DFT results

CoMnO₃(OH) (#7) by r2SCAN+U => formation enthalpy -1.42 eV/atom
Sn₁₆ICl₈F₅₅ (#99) by r2SCAN+rVV10 => formation enthalpy -2.44 eV/atom
LuAuO (#129) by optB86b-vdW => formation enthalpy -2.31 eV/atom
Lu₅NiPb₃ (#193) by r2SCAN => formation enthalpy -0.55 eV/atom
ordered LiMg₀.₅Zn₀.₅P (#160) by HSE06 => formation enthalpy -0.74 eV/atom
H₂BAsO₅ (#1) by r2SCAN+rVV10 => formation enthalpy -1.55 eV/atom
Ge₂SiO₆ (#136) by r2SCAN => formation enthalpy -2.16 eV/atom
Ca₂Co₂GaSi₃ (#38) by r2SCAN => formation enthalpy -0.40 eV/atom
Hf₂MoRe₃ (#38) by r2SCAN => formation enthalpy -0.38 eV/atom
TiCu₂Zn (#225) by r2SCAN => formation enthalpy -0.19 eV/atom
ordered Mg₀.₅Cd₀.₅S (#26) by r2SCANh => formation enthalpy -1.26 eV/atom
bismuth oxyfluoride (#107) by PBE => formation enthalpy -1.72 eV/atom
Pa₂O₄Se (#166) by r2SCAN => formation enthalpy -3.41 eV/atom
GeVO₄ (#109) by r2SCAN => formation enthalpy -2.22 eV/atom
KNi₄Se₄ (#65) by r2SCAN => formation enthalpy -0.49 eV/atom
Li₂Mg₅Ni₃O₁₀ (#2) by r2SCAN => formation enthalpy -2.21 eV/atom